DFT results

| formula | space group | case | functional | result |
|---|---|---|---|---|
| filled skutterudite CaFe4Sb12 | - | (1 1 0)-oriented surface | r²SCAN | work function 4.5 eV |
| Sb2Te3 | #166 | - | LDA | net magnetic moment 0.0 μB per atom |